First-principles data

gas-phase oxidative addition of CH3OH to RhH(CO)3 to form RhH2(CH3O)(CO)3 by ωB97X-D3(BJ) => Rh partial charge in the first reactant (Hirshfeld scheme) 0.07 e, length of the reacting O–H bond in the second reactant 0.96 angstrom, BO_Mayer(O–H) of the reacting bond in reactant 2 0.98, q_Hirshfeld(O) in reactant 2 -0.26 e